Calculated properties

compound & case & functional & remark & harmonic wavenumber (intensity-weighted mean) [cm-1] \\
\hline
Q³ α-cristobalite SiO$_{2}$(101) surface (4.9 SiOH nm⁻²) & band of the umbrella of CH3 bonded to C (mixed with the wag of CH2 bonded to C and O; 3 modes per cell) at the reacting site after the step O-H* + Hf(OEt)4 → O-Hf(OEt)3* + EtOH, 1.6 nm² surface cell & PBEsol & such values missed their lab check in r2SCAN+rVV10; the product may have lower forms & 1320 \\